rev-vdW-DF2//r2SCAN+rVV10 gives the reaction O-H* + Ga(NMe2)3 → O-Ga(NMe2)2* + HNMe2 (first ligand exchange) on (0001) surface of α-Al2O3, hydroxylated with 15.3 bridging OH per nm² (1.37 nm² supercell) (remark: not checked against measurements; other bonds change too) a reaction energy from separated reactants to separated products of -0.95 eV, a ΔE (separated reactants → adsorbed products, before desorption) of -1.59 eV and a ΔE_des (gaseous product) of 0.64 eV.